{"compound": "MoCo3Pt4", "space_group": "I4/mmm", "method": "LAK", "net magnetization [μB/atom]": 0.95}